Simulation summary

## YBiO₄ in No. 15, holes
r2SCAN + spin-orbit coupling results
remark: The undoped crystal's own electrons and holes change the coefficient by 10 μV/K or more up to 10¹⁸ per cm³ at 900 K, and the second set's often at heavier doping and lower temperature too. Those values hang on the gap, and on giving electrons and holes the same relaxation time. r2SCAN usually makes a gap too narrow. HSE06 gives these bands a gap of 2.27 eV
thermoelectric power at 600 K and a carrier density of 1e+18 cm⁻³: 775 μV K⁻¹
thermoelectric power at 600 K and a carrier density of 1e+19 cm⁻³: 577 μV K⁻¹
thermoelectric power at 600 K and a carrier density of 1e+20 cm⁻³: 380 μV K⁻¹
thermoelectric power at 600 K and a carrier density of 1e+21 cm⁻³: 196 μV K⁻¹

## CdSO₄·H₂O in No. 14, 300 K
DFT (r2SCAN) results
frequency at 50% cumulative lattice thermal conductivity: 38 cm⁻¹
frequency at 90% cumulative lattice thermal conductivity: 88 cm⁻¹

## SrCa₂O₃ in No. 164
DFT (r2SCAN) results
Fröhlich effective mass for holes: 1.5 m₀
electron effective mass in the Fröhlich model: 0.59 m₀

## ordered Hf₀.₂₅Zr₀.₇₅O₂ in No. 1
DFT (r2SCAN) results
hole polaron binding energy (Fröhlich model): 255 meV
electron Fröhlich polaron binding energy: 270 meV

## SrPdIn₂ in No. 63
DFT (r2SCAN) results
average linear thermal expansion coefficient at 100 K: 15.2 ×10⁻⁶ K⁻¹
average linear thermal expansion coefficient at 200 K: 17.5 ×10⁻⁶ K⁻¹
average linear thermal expansion coefficient at 300 K: 18.0 ×10⁻⁶ K⁻¹
average linear thermal expansion coefficient at 400 K: 18.2 ×10⁻⁶ K⁻¹
average linear thermal expansion coefficient at 500 K: 18.3 ×10⁻⁶ K⁻¹
average linear thermal expansion coefficient at 700 K: 18.4 ×10⁻⁶ K⁻¹

## Ca₅Ga₂Sb₆ in No. 55, n-type carriers
HSE06 + spin-orbit coupling results
maximum PF/τ at 300 K: 10 ×10¹⁰ W/(m K² s)
maximum PF/τ at 600 K: 18 ×10¹⁰ W/(m K² s)
maximum PF/τ at 900 K: 21 ×10¹⁰ W/(m K² s)

## double perovskite Ca₂GaNbO₆, 600 K
DFT (r2SCAN) results
frequency at 50% cumulative lattice thermal conductivity: 88 cm⁻¹
frequency at 90% cumulative lattice thermal conductivity: 278 cm⁻¹

## Na5Nd4Si4O16F in I-4
DFT (r2SCAN) results
remark: signs depend on the cell's orientation
electro-optical coefficient r63: 0.34 pm/V
electro-optical coefficient r41: 0.19 pm/V
electro-optical coefficient r13: 0.10 pm/V
electro-optical coefficient r51: 0.07 pm/V